Computed values

formula, system, method, remark, quadrupole coupling C_Q of ¹⁷O [MHz]
InGaZnO4 in the amorphous state, "O atom (bonded to 1 In and 3 Zn; 3.17 Å from the defect) at an O vacancy (charge +2; the missing O was bonded to 2 Ga and 1 Zn; nearest metals Ga at 2.3 Å, Zn at 2.4 Å, Ga at 2.4 Å, Ga at 3.1 Å and In at 3.5 Å)", LAK on r2SCAN geometries, "such values missed their lab check; a learned potential made the glass; the sign means little, as η is near 1", 2.58